| Formula | Space group | Theory | Remark | Mean electron effective mass [electron masses] |
|---|---|---|---|---|
| Li2NaRbS2 | P4mm | r²SCAN | - | 0.40 |
| KN3 | R-3m | mBJ | - | 1.80 |
| Al4GaN2P3 | I-4m2 | r²SCAN | doubtful: the gap is so narrow that the bands may be inverted | 0.15 |
| InScLaN3 | Imm2 | r2SCAN+rVV10 | - | 0.25 |
| SnAg2F6 | P-31m | r2SCAN+D3(BJ)-ATM | - | 0.47 |
| Cu2InGaTe2Se2 | P1 | r²SCAN | - | 0.06 |
| Ti2Pt2GeSi | R3m | LDA | - | 0.52 |
| Ca4Sr2TeSe4S | C2 | mTASK | doubtful | 0.41 |
| SrCoO6I | P312 | GGA-PBEsol | - | 1.94 |
| NaYIn2Br6 | R3 | r²SCAN | - | 1.14 |
| In2Al2P2AsSb | P1 | PBEsol+D3 | - | 0.10 |
| AlSc2Cu3O6 | C2/m | r²SCAN | doubtful | 1.02 |
| Pb2SiO4 | I4/mmm | WC | - | 0.32 |
| Sc2H2ClBr3 | P3m1 | r2SCAN+D3(BJ) | doubtful | 1.98 |
| CaRbCsI4 | I4mm | r²SCAN | - | 0.62 |
| Sc2KRbS4 | P-6m2 | r²SCAN | - | 0.72 |
| CsRb2MgCl5 | Immm | r²SCAN | - | 0.45 |
| Al2GaInSb4 | P-4m2 | LAK | - | 0.06 |
| Ga2MgGeN4 | I-42m | r²SCAN | - | 0.20 |
| InAlRbCsO4 | P2/m | GGA-PBEsol | - | 0.33 |
| Cd2InBiO6 | R3 | r²SCAN | - | 0.15 |
| Sr2ScO3H | I4mm | TASK | doubtful | 0.80 |
| In2AlGaSb4 | Cm | HISS+SOC | - | 0.06 |
| ordered BaSe0.75Te0.25 | Pmmm | r²SCAN | doubtful | 0.41 |
| BiAsTe3 | Cm | mBEEF | - | 0.18 |
| K4OBrI | I4mm | MGGAC | - | 0.42 |
| ordered Sr0.5Ca0.5O2 | C2 | HSE | - | 1.06 |
| ZnSn2MgSe4 | P-42m | HSEsol | - | 0.28 |
| Ta2GaAlCa2O10 | C2 | WC | - | 0.93 |
| ZnCdMgSe3 | R3m | HSEsol | - | 0.15 |
| PbSn2S2Se | Cmc21 | GGA-PBEsol | - | 0.21 |
| NaCs2SbSe4 | I-42m | GGA-PBEsol | - | 0.73 |